DFT results

Formula; Space group; System; Theory; Remark; Result
NbN; P-6m2; dissolved Ag, chemical potentials bounded by the elemental phases or spontaneous vacancy formation, competing compounds not considered; RPBE on r2SCAN geometries; the same calculation in r2SCAN missed its lab check; "equilibrium activation energy for diffusion by the Nb vacancy mechanism, relative to its most stable site (Nb-rich limit) 5.19 eV; Q (V_Nb mechanism, equilibrium, N-rich, from the most stable site) 3.28 eV"
NbSi2; P6222; dissolved Cu, rich limits set by the pure elements or spontaneous vacancies, ignoring other compounds; optB86b-vdW on r2SCAN geometries; "the same calculation in r2SCAN missed its lab check; this route is in doubt"; "equilibrium activation energy for diffusion by the Nb vacancy mechanism, relative to its most stable site (Nb-rich limit) 10.76 eV; Q (V_Nb mechanism, equilibrium, Si-rich, from the most stable site) 6.77 eV"